Simulation summary

Task: estimate the Buckingham (force field) result for fluorite titanium dioxide.
Answer: energy relative to anatase 92.60 meV atom⁻¹